DFT results

According to DFT (LDA), Li-In co-doped wurtzite ZnO with 8.33% Li and 8.33% In on the cation sites (stress-free, one quasi-random Zn40Li4In4O48 cell, single domain) (remark: the same calculation in r2SCAN+rVV10 missed its lab check; the gap is narrow, which makes responses unsure) has a d33 of 15.9 pm/V, a d31 of -7.6 pm/V, a d15 of -15.4 pm/V and an effective piezoelectric coefficient d33,f of a clamped film along c of 7.20 pm/V.

At the HSE06-D3(BJ)//r²SCAN+rVV10 level, the reaction PH3(g) → PH2* + H* (dissociative adsorption) at the two atoms of one dimer (bare Si and bare Si) on clean Si(001)-(2×1) surface with a nearby Ga atom in the nearest equivalent top site without a bond to the reaction site (2.36 nm² cell) (remark: not checked against measurements; the adsorbed state is at another site) shows an E_ads of the unreacted molecule (negative = bound) of -1.43 eV.